Relaxed structures from a DFT study of interstitial H near the interface of HfO2 on Ge(001)

They can include metastable forms and reference structures, such as a clean host or a free molecule. Learned potentials proposed many of the starting structures, and made any amorphous part.

A periodic cell (Ge88H5Hf37O86, net moment 1 μB), relaxed in HSE06:
216
Lattice="11.3521 0 0 0 11.3521 0 -0.0988 -0.4446 27.7928" pbc="T T T"
Ge 0.339 2.425 0.47
Ge 8.142 5.512 0.536
Ge 5.862 7.941 0.515
Ge 11.087 8.747 0.459
Ge 2.647 0.059 0.608
Ge 5.099 3.217 0.646
Ge 3.292 4.976 0.633
Ge 8.794 11.252 0.692
Ge 9.809 7.006 1.681
Ge 7.075 9.772 1.72
Ge 4.193 1.37 1.934
Ge 1.444 4.077 1.923
Ge 4.186 6.873 1.924
Ge 6.918 4.076 2.031
Ge 1.296 9.89 1.961
Ge 10.084 1.376 2.066
Ge 11.276 5.587 3.143
Ge 2.767 8.397 3.246
Ge 8.472 8.395 3.243
Ge 5.656 11.212 3.186
Ge 8.484 2.729 3.34
Ge 2.761 2.666 3.433
Ge 5.62 5.582 3.444
Ge 0.002 11.242 3.507
Ge 1.343 6.96 4.638
Ge 7.063 1.243 4.676
Ge 9.901 4.21 4.69
Ge 7.067 7.035 4.75
Ge 4.225 9.826 4.656
Ge 9.855 9.783 4.746
Ge 4.191 4.123 4.782
Ge 1.402 1.305 4.889
Ge 5.657 2.688 6.108
Ge 2.754 5.572 6.106
Ge 8.491 5.611 6.136
Ge 5.626 8.441 6.131
Ge 11.311 8.366 6.104
Ge 8.448 11.218 6.134
Ge 11.292 2.778 6.164
Ge 2.855 11.213 6.182
Ge 9.867 1.306 7.527
Ge 7.061 4.147 7.505
Ge 4.173 7.002 7.506
Ge 1.383 9.782 7.524
Ge 4.263 1.31 7.577
Ge 1.377 4.186 7.572
Ge 9.907 7 7.574
Ge 7.044 9.838 7.574
Ge 11.31 -0.133 8.908
Ge 8.48 2.752 8.933
Ge 5.603 5.572 8.891
Ge 5.648 -0.107 9.003
Ge 2.823 2.756 8.951
Ge -0.032 5.592 8.988
Ge 2.773 8.385 8.97
Ge 8.501 8.448 8.973
Ge 1.377 1.303 10.285
Ge 7.028 6.998 10.278
Ge 7.081 1.345 10.36
Ge 9.933 4.126 10.354
Ge 4.207 4.213 10.394
Ge 1.34 7.025 10.435
Ge 4.192 9.809 10.365
Ge 9.927 9.851 10.43
Ge 8.467 5.591 11.646
Ge 2.718 -0.131 11.733
Ge 5.628 8.384 11.739
Ge 8.601 0.054 11.8
Ge -0.025 2.641 11.758
Ge 5.65 2.758 11.75
Ge 2.728 5.592 11.844
Ge -0.007 8.459 11.934
Ge 7.097 9.923 13.002
Ge 4.138 1.347 13.057
Ge 7.233 4.061 13.091
Ge 1.304 4.112 13.208
Ge 9.834 6.918 13.196
Ge 4.16 7.031 13.22
Ge 10.181 1.166 13.382
Ge 1.239 10.094 13.398
Ge 5.579 -0.092 14.337
Ge 5.879 5.67 14.311
Ge 10.775 5.04 14.432
Ge 8.244 8.348 14.449
Ge 9.116 3.179 14.509
Ge 2.794 2.705 14.582
Ge 3.165 8.922 14.576
O 6.772 7.24 14.704
O 4.458 10.11 15.176
H 1.36 0.891 15.311
H 6.346 0.658 15.441
Ge 10.742 9.366 15.455
O 1.82 1.623 15.74
O 3.938 3.363 15.664
H 11.214 5.395 15.843
O 5.882 5.287 16.047
O 8.569 3.052 16.182
O 2.893 8.538 16.246
O 8.083 8.755 16.213
O 3.056 5.804 16.291
O 0.356 8.297 16.537
O 8.486 5.929 16.706
O 10.389 10.551 16.759
Hf 6.667 7.168 16.851
Hf 1.941 7.044 17.348
O 4.343 0.698 17.444
Hf 4.091 4.506 17.365
O 5.079 8.089 17.381
O 5.814 3.041 17.514
Hf 7.501 4.172 17.465
Hf 4.211 9.884 17.458
O 2.119 10.68 17.461
O 8.266 0.585 17.68
O 6.261 10.417 17.717
Hf 2.45 1.266 17.941
O 2.326 3.333 17.922
O 0.286 5.901 17.862
Hf 6.295 1.134 18.023
Hf 8.383 9.898 18.042
Hf 9.727 6.636 18.258
Hf 0.368 9.88 18.261
O 5.865 5.637 18.378
O 7.715 7.736 18.562
O 10.054 8.578 18.558
O 0.475 1.156 18.671
Hf 9.779 1.575 18.726
O 2.848 5.681 18.806
O 10.516 3.593 18.869
O 1.824 8.347 18.921
O 8.068 2.771 19.009
O 8.306 5.258 18.999
Hf 1.01 4.346 19.112
O 9.904 10.9 19.337
O 4.085 9.898 19.532
O 5.762 0.917 19.911
O 2.885 1.138 19.935
Hf 6.784 6.489 19.935
O 4.276 3.743 19.962
O 7.616 10.174 19.99
O 0.996 10.404 20.068
O 10.205 6.155 20.179
Hf 9.158 4.111 20.491
O 5.973 8.19 20.579
O 1.24 2.987 20.703
Hf 2.504 9.157 20.732
Hf 5.724 10.271 20.731
O 10.059 1.797 20.768
Hf 3.428 5.445 20.791
Hf 0.955 0.945 20.901
O 1.299 5.475 20.896
Hf 4.46 2.09 20.98
Hf 9.215 10.355 21.209
O 7.862 5.507 21.337
O 3.376 7.373 21.309
O 5.375 5.803 21.49
O 9.41 8.511 21.92
O 10.496 4.339 22.002
Hf 10.974 6.687 21.958
O 0.863 8.344 22.027
O 8.095 3.144 22.082
O 4.156 9.591 22.075
O 10.837 -0.218 22.222
O 1.99 10.913 22.159
O 8.237 0.288 22.436
O 5.374 0.377 22.351
Hf 5.124 7.769 22.413
O 3.166 1.82 22.516
Hf 1.047 3.972 22.518
O 3.069 4.479 22.54
O 5.351 3.153 22.621
Hf 6.763 4.572 22.746
O 6.76 9.335 22.717
Hf 9.561 1.913 22.808
O 0.339 2.04 23.161
Hf 3.595 -0.068 23.411
O 6.745 6.789 23.384
Hf 0.62 9.837 23.385
O 0.805 5.838 23.473
O 9.574 6.47 23.456
Hf 8.354 8.17 23.714
Hf 6.721 -0.193 23.903
Hf 3.8 3.287 23.998
O 4.581 7.517 24.346
O 2.448 9.763 24.292
O 10.347 9.032 24.404
O 9.516 3.37 24.463
O 1.748 3.678 24.583
O 9.48 0.923 24.652
O 7.324 4.681 24.671
O 4.975 10.482 24.72
O 2.992 1.411 24.933
O 6.915 1.576 24.931
O 4.792 4.777 24.875
O 8.01 9.898 24.917
O 0.36 -0.19 25.063
Hf 1.008 1.734 25.125
Hf 9.289 5.371 25.106
Hf 6.043 6.322 25.311
Hf 1.431 5.711 25.429
O 8.103 7.035 25.511
Hf 3.621 8.825 25.627
Hf 9.805 10.545 25.608
Hf 8.49 2.276 25.827
O 2.183 7.473 25.829
O 10.979 5.679 26.117
O 11.024 2.327 26.623
O 5.226 7.822 26.677
O 8.593 4.105 26.948
O 2.531 4.79 26.859
H 0.319 7.926 26.949
O 8.6 0.482 27.026
H 5.468 2.375 27.029
O 3.334 9.96 27.248
O 1.492 0.85 27.587
O 6.678 6.046 27.613
O 9.893 9.68 27.595

A periodic cell (Ge88H5Hf37O86, charge -1), relaxed in HSE06:
216
Lattice="11.3521 0 0 0 11.3521 0 -0.0988 -0.4446 27.7928" pbc="T T T"
Ge 0.337 2.419 0.478
Ge 8.137 5.507 0.535
Ge 5.857 7.936 0.515
Ge 11.087 8.741 0.466
Ge 2.643 0.049 0.618
Ge 3.282 4.975 0.643
Ge 5.092 3.213 0.652
Ge 8.796 11.245 0.69
Ge 9.807 6.997 1.687
Ge 7.074 9.764 1.723
Ge 4.191 1.361 1.941
Ge 1.442 4.066 1.936
Ge 4.187 6.866 1.934
Ge 6.915 4.069 2.035
Ge 1.294 9.879 1.975
Ge 10.08 1.368 2.073
Ge 11.273 5.578 3.154
Ge 8.471 8.387 3.249
Ge 5.656 11.204 3.195
Ge 2.766 8.385 3.263
Ge 2.76 2.656 3.445
Ge 8.479 2.721 3.35
Ge 5.62 5.573 3.456
Ge -0.005 11.232 3.519
Ge 7.06 1.234 4.691
Ge 9.899 4.2 4.704
Ge 1.341 6.946 4.655
Ge 4.227 9.817 4.67
Ge 4.191 4.112 4.796
Ge 7.069 7.027 4.762
Ge 9.85 9.77 4.763
Ge 1.399 1.292 4.9
Ge 5.653 2.676 6.127
Ge 2.753 5.557 6.126
Ge 5.629 8.432 6.149
Ge 11.312 8.353 6.121
Ge 11.289 2.762 6.178
Ge 8.492 5.604 6.152
Ge 2.852 11.203 6.195
Ge 8.441 11.205 6.153
Ge 9.869 1.287 7.545
Ge 7.065 4.134 7.517
Ge 4.176 6.991 7.522
Ge 1.389 9.767 7.544
Ge 4.256 1.295 7.599
Ge 1.379 4.162 7.591
Ge 9.913 6.989 7.598
Ge 7.039 9.829 7.606
Ge 8.478 2.736 8.943
Ge 5.605 5.559 8.902
Ge 11.315 11.201 8.928
Ge 5.627 -0.122 9.036
Ge 2.815 2.73 8.987
Ge -0.026 5.566 9.005
Ge 2.782 8.373 8.993
Ge 8.517 8.449 8.999
Ge 1.358 1.283 10.333
Ge 7.031 6.995 10.28
Ge 7.074 1.33 10.371
Ge 9.938 4.097 10.369
Ge 4.205 4.203 10.411
Ge 1.344 7.008 10.445
Ge 4.172 9.802 10.424
Ge 9.935 9.858 10.472
Ge 8.473 5.576 11.628
Ge 2.679 -0.152 11.813
Ge 8.62 0.098 11.822
Ge 11.288 2.601 11.804
Ge 5.653 2.755 11.763
Ge 5.657 8.38 11.758
Ge 2.746 5.586 11.862
Ge 0.004 8.423 11.948
Ge 7.157 9.909 13.007
Ge 4.158 1.327 13.079
Ge 7.268 4.049 13.089
Ge 1.304 4.094 13.201
Ge 9.827 6.885 13.188
Ge 4.232 6.987 13.239
Ge 10.214 1.089 13.487
Ge 1.295 9.935 13.507
Ge 5.618 -0.124 14.336
Ge 5.99 5.697 14.29
Ge 10.763 5.009 14.417
Ge 9.122 3.131 14.476
Ge 8.407 8.436 14.493
Ge 2.8 2.699 14.579
Ge 3.248 8.836 14.569
O 6.86 7.266 14.695
O 4.502 10.076 15.18
H 1.306 0.92 15.316
Ge 10.803 9.451 15.378
H 6.364 0.632 15.456
O 1.82 1.618 15.742
O 3.925 3.357 15.683
H 11.203 5.378 15.823
O 5.92 5.295 16.032
O 8.563 3.069 16.168
O 3.049 5.814 16.285
O 2.91 8.535 16.254
O 8.05 8.799 16.253
O 0.344 8.31 16.505
O 8.502 5.953 16.702
O 10.471 10.614 16.715
Hf 6.688 7.193 16.818
Hf 1.918 7.056 17.324
O 4.353 0.706 17.431
Hf 7.496 4.188 17.428
Hf 4.089 4.522 17.354
O 5.104 8.105 17.373
Hf 4.212 9.886 17.44
O 5.811 3.055 17.512
O 2.135 10.683 17.466
O 8.265 0.579 17.654
O 6.25 10.424 17.793
Hf 2.459 1.271 17.922
O 2.326 3.34 17.926
O 0.274 5.903 17.863
Hf 6.304 1.154 18.019
Hf 8.364 9.897 18.057
Hf 9.721 6.646 18.249
Hf 0.365 9.878 18.221
O 5.843 5.644 18.37
O 10.049 8.592 18.539
O 7.717 7.737 18.57
O 0.485 1.174 18.674
Hf 9.777 1.576 18.698
O 2.835 5.685 18.804
O 10.512 3.592 18.865
O 1.812 8.339 18.908
O 8.064 2.76 18.994
O 8.297 5.253 18.98
Hf 1.007 4.351 19.103
O 9.9 10.908 19.314
O 4.063 9.9 19.521
O 5.763 0.936 19.907
O 2.889 1.144 19.927
Hf 6.77 6.489 19.91
O 4.274 3.753 19.97
O 7.622 10.177 20.015
O 0.982 10.4 20.049
O 10.189 6.158 20.179
Hf 9.145 4.106 20.471
O 5.965 8.196 20.567
O 1.241 2.992 20.703
Hf 2.493 9.161 20.712
Hf 5.71 10.276 20.693
O 10.053 1.785 20.755
Hf 3.416 5.454 20.785
Hf 0.954 0.945 20.869
O 1.285 5.481 20.897
Hf 4.456 2.097 20.974
Hf 9.232 10.372 21.2
O 7.849 5.504 21.315
O 3.367 7.381 21.307
O 5.364 5.811 21.487
Hf 10.966 6.691 21.948
O 9.411 8.528 21.919
O 10.482 4.318 21.993
O 0.854 8.346 22.021
O 8.085 3.143 22.073
O 4.157 9.599 22.058
O 1.99 10.912 22.14
O 10.848 -0.207 22.223
O 5.378 0.378 22.339
O 8.248 0.29 22.44
Hf 5.124 7.777 22.401
O 3.168 1.822 22.515
Hf 1.037 3.975 22.514
O 3.06 4.485 22.539
O 5.345 3.162 22.625
Hf 6.759 4.579 22.732
O 6.755 9.325 22.729
Hf 9.563 1.925 22.798
O 0.335 2.051 23.169
Hf 3.595 -0.067 23.393
O 9.56 6.469 23.443
O 6.74 6.787 23.376
Hf 0.621 9.84 23.376
O 0.787 5.837 23.471
Hf 8.347 8.178 23.704
Hf 6.719 -0.195 23.887
Hf 3.792 3.292 23.995
O 4.581 7.524 24.34
O 2.45 9.765 24.28
O 10.349 9.034 24.4
O 9.507 3.377 24.459
O 1.744 3.686 24.587
O 9.497 0.933 24.651
O 7.311 4.687 24.663
O 4.97 10.488 24.714
O 2.984 1.416 24.928
O 6.923 1.569 24.928
O 4.773 4.78 24.892
O 8.014 9.906 24.913
O 0.367 -0.193 25.062
Hf 1.002 1.736 25.12
Hf 9.277 5.376 25.097
Hf 6.035 6.324 25.303
Hf 1.421 5.712 25.427
O 8.094 7.041 25.505
Hf 3.619 8.83 25.619
Hf 9.809 10.547 25.603
Hf 8.495 2.273 25.824
O 2.18 7.476 25.812
O 10.967 5.687 26.109
O 11.027 2.326 26.629
O 5.219 7.821 26.677
O 8.586 4.105 26.942
O 2.504 4.807 26.879
O 8.606 0.479 27.025
H 5.461 2.37 27.034
H 0.326 7.921 26.96
O 3.323 9.957 27.246
O 1.485 0.838 27.6
O 6.675 6.044 27.611
O 9.897 9.675 27.592

A periodic cell (Ge88H4Hf37O86), relaxed in r2SCAN:
215
Lattice="11.3521 0 0 0 11.3521 0 -0.0988 -0.4446 27.7928" pbc="T T T"
Ge 11.038 8.836 0.39
Ge 0.438 2.46 0.45
Ge 8.161 5.516 0.54
Ge 5.872 7.957 0.518
Ge 2.698 0.044 0.613
Ge 3.354 4.991 0.624
Ge 8.716 0.041 0.66
Ge 5.151 3.225 0.665
Ge 9.822 7.049 1.642
Ge 7.08 9.814 1.705
Ge 4.218 1.383 1.941
Ge 1.499 4.107 1.922
Ge 4.199 6.897 1.928
Ge 1.289 9.901 1.923
Ge 10.106 1.441 2.011
Ge 6.947 4.1 2.056
Ge 11.296 5.617 3.115
Ge 2.757 8.415 3.231
Ge 8.486 8.429 3.221
Ge 5.666 11.224 3.196
Ge 8.516 2.752 3.342
Ge 2.795 2.694 3.439
Ge 5.633 5.608 3.451
Ge -0.003 11.275 3.457
Ge 1.35 6.978 4.634
Ge 4.218 9.844 4.649
Ge 7.087 1.26 4.672
Ge 9.922 4.24 4.681
Ge 7.083 7.065 4.74
Ge 9.87 9.813 4.726
Ge 4.214 4.145 4.794
Ge 1.406 1.321 4.862
Ge 5.682 2.704 6.11
Ge 2.762 5.591 6.106
Ge 8.501 5.631 6.128
Ge 11.315 8.389 6.094
Ge 5.625 8.457 6.121
Ge 8.459 11.229 6.134
Ge 11.307 2.796 6.154
Ge 2.854 11.234 6.175
Ge 9.88 1.323 7.521
Ge 7.076 4.165 7.51
Ge 4.184 7.016 7.508
Ge 1.386 9.799 7.522
Ge 4.276 1.327 7.568
Ge 1.384 4.206 7.568
Ge 9.91 7.02 7.565
Ge 7.041 9.85 7.567
Ge 11.314 -0.118 8.913
Ge 2.841 2.78 8.94
Ge 8.492 2.761 8.94
Ge 5.609 5.582 8.902
Ge 5.656 -0.092 9.007
Ge 11.318 5.609 8.987
Ge 2.776 8.396 8.97
Ge 8.483 8.444 8.966
Ge 1.401 1.326 10.264
Ge 7.03 6.995 10.303
Ge 7.092 1.359 10.373
Ge 9.933 4.144 10.363
Ge 4.223 4.217 10.406
Ge 1.352 7.025 10.437
Ge 4.193 9.818 10.363
Ge 9.915 9.841 10.407
Ge 2.734 -0.093 11.73
Ge 0.03 2.684 11.746
Ge 8.456 5.577 11.692
Ge 8.599 0.022 11.81
Ge 5.65 2.746 11.778
Ge 5.619 8.4 11.755
Ge 2.717 5.583 11.862
Ge -0.025 8.461 11.923
Ge 7.077 9.928 13.039
Ge 4.113 1.382 13.095
Ge 7.225 4.034 13.137
Ge 9.846 6.912 13.218
Ge 4.119 7.061 13.215
Ge 10.235 1.169 13.307
Ge 1.351 4.089 13.269
Ge 1.136 10.2 13.334
Ge 5.549 -0.075 14.357
Ge 5.815 5.648 14.356
Ge 10.822 5.049 14.459
Ge 8.203 8.312 14.456
Ge 9.174 3.168 14.579
Ge 3.086 8.995 14.598
Ge 2.764 2.642 14.706
O 6.74 7.218 14.723
O 4.423 10.118 15.19
H 6.328 0.654 15.47
Ge 10.743 9.323 15.496
O 4.008 3.399 15.641
O 1.864 1.563 15.751
H 11.228 5.411 15.876
O 5.877 5.28 16.089
O 2.86 8.525 16.243
O 8.088 8.727 16.217
O 8.649 3.01 16.25
O 3.063 5.787 16.307
O 0.328 8.254 16.581
O 8.488 5.901 16.722
O 10.333 10.498 16.786
Hf 6.649 7.148 16.889
O 4.317 0.666 17.42
Hf 4.102 4.473 17.396
Hf 1.961 7.022 17.378
O 5.027 8.038 17.398
O 5.839 3.017 17.513
Hf 7.527 4.15 17.512
Hf 4.186 9.856 17.508
O 2.118 10.599 17.512
O 8.24 0.576 17.677
Hf 2.363 1.252 17.711
O 6.247 10.367 17.69
O 2.331 3.338 17.931
O 0.298 5.897 17.872
Hf 6.26 1.092 17.991
Hf 8.378 9.886 18.034
Hf 9.742 6.629 18.278
Hf 0.357 9.877 18.302
O 5.889 5.607 18.416
O 0.47 1.109 18.633
O 7.711 7.714 18.571
O 10.046 8.571 18.633
Hf 9.774 1.576 18.711
O 2.866 5.692 18.817
O 10.539 3.59 18.865
O 8.083 2.772 19.044
O 8.338 5.245 19.034
O 1.817 8.323 18.966
Hf 1.03 4.343 19.12
O 9.887 10.914 19.327
O 4.087 9.874 19.576
O 5.772 0.872 19.889
O 2.865 1.122 19.882
O 4.278 3.73 19.888
Hf 6.812 6.458 19.971
O 7.615 10.099 19.973
O 0.939 10.365 20.125
O 10.225 6.155 20.196
Hf 9.199 4.08 20.525
O 5.965 8.149 20.589
O 1.259 2.996 20.702
O 10.08 1.829 20.75
Hf 3.455 5.43 20.788
Hf 2.488 9.126 20.78
Hf 5.745 10.233 20.764
Hf 1.042 0.951 20.859
Hf 4.432 2.055 20.885
O 1.325 5.486 20.909
Hf 9.236 10.279 21.169
O 3.377 7.347 21.342
O 7.88 5.455 21.382
O 5.396 5.773 21.508
O 9.407 8.442 21.94
O 10.532 4.37 22.027
Hf 10.991 6.673 21.978
O 8.143 3.091 22.138
O 0.857 8.36 22.104
O 4.138 9.544 22.124
O 1.98 10.899 22.181
O 10.774 -0.194 22.271
O 8.186 0.207 22.301
O 5.39 0.328 22.338
Hf 5.138 7.728 22.442
O 3.181 1.784 22.479
O 5.376 3.115 22.507
Hf 1.085 3.968 22.529
O 3.114 4.433 22.512
O 6.75 9.266 22.73
Hf 9.602 1.816 22.787
Hf 6.769 4.508 22.774
O 0.358 2.05 23.175
Hf 3.616 -0.092 23.407
O 6.772 6.698 23.441
Hf 0.58 9.881 23.436
O 0.857 5.834 23.492
O 9.617 6.437 23.501
Hf 8.363 8.124 23.744
Hf 6.767 -0.18 23.882
Hf 3.882 3.211 23.95
O 4.583 7.47 24.371
O 10.292 9.072 24.44
O 2.381 9.858 24.406
O 9.577 3.264 24.494
O 8.969 0.86 24.555
O 1.841 3.677 24.57
O 7.402 4.461 24.739
O 4.991 10.417 24.699
O 6.514 1.657 24.827
O 4.908 4.729 24.764
O 3.067 1.396 24.927
O 0.155 -0.039 25.033
O 7.909 9.797 24.968
Hf 1.092 1.778 25.137
Hf 9.381 5.297 25.128
Hf 1.501 5.718 25.429
Hf 6.064 6.283 25.35
O 8.132 6.911 25.544
Hf 8.116 2.44 25.643
Hf 3.661 8.852 25.617
Hf 9.657 10.62 25.595
O 2.203 7.496 25.833
O 11.05 5.653 26.142
O 11.254 2.493 26.618
O 5.256 7.81 26.664
O 2.687 4.812 26.813
H 0.216 8.036 26.846
O 8.456 0.612 26.986
H 5.532 2.396 27.044
O 8.608 4.075 26.974
O 3.438 9.925 27.299
O 1.543 0.815 27.557
O 6.653 6.015 27.625
O 9.824 9.792 27.572
